The (1 0 0) surface of tetragonal NiPt2Zn in #139 (3.9 Å thick layer) was studied in TM, where its electronic density of states near the Fermi level (within about 0.2 eV) equals 0.952 states/eV per atom, its spin polarisation near the Fermi level equals -47.81 % and its maximum atom-resolved spin moment equals 0.803 Bohr magnetons.
Within DFT-LDA, the (0 0 1) surface of tetragonal AlFe2 in #141 (22.3 Å thick layer) is found to have an electronic density of states near the Fermi level (within about 0.2 eV) of 0.869 states/eV per atom, a spin polarisation near the Fermi level of -47.15 % and a maximum atom-resolved spin moment of 2.281 Bohr magnetons.
A 2D sheet of tetragonal niobium tetrafluoride in #139 (2L) was studied in DFT-LDA (remark: doubtful: the average over energy may be far from the value at the Fermi level itself, and can even change the other way), where its electronic density of states near the Fermi level (within about 0.2 eV) equals 0.673 states/eV per atom.
The (0 1 0) surface of orthorhombic ruthenium monoboride in #71 (12.3 Å thick layer) was studied in DFT-LDA, where its electronic density of states near the Fermi level (within about 0.2 eV) equals 0.513 states/eV per atom.
Within r2SCAN meta-GGA, tetragonal Al5Ni2Pt2Rh in #123 is found to have an electronic density of states near the Fermi level (within about 0.2 eV) of 0.351 states/eV per atom.
The (10-10) surface of trigonal Hf2N3Sc in #164 (13.7 Å thick layer) was studied in r2SCAN+SOC, where its electronic density of states near the Fermi level (within about 0.2 eV) equals 0.299 states/eV per atom.
LaRhCuZn in R3m was studied in r2SCAN meta-GGA, where its electronic density of states near the Fermi level (within about 0.2 eV) equals 0.477 states/eV per atom and its Fermi velocity averaged over the Fermi surface equals 4.395 10⁵ m/s.
Within r2SCAN+D3(BJ)-ATM+SOC, tetragonal Pt3Ru4 in #139 is found to have an electronic density of states near the Fermi level (within about 0.2 eV) of 0.829 states/eV per atom.